Simulation summary

compound; space group; system; method; near-Fermi-level density of states (DOS, window half-width ≈ 0.4 eV) [states/eV per atom]
Ti5Si3O; P63/mcm; neutral N interstitial, 36-atom cell; OFR2; 0.506
Cu2PdSiTe4; #121; -; TM; 0.540